First-principles data

When orthorhombic C2SiTa (space group Pmm2, no. 25) is calculated with DFT-r2SCAN, the heat of formation is 0.45 eV atom⁻¹.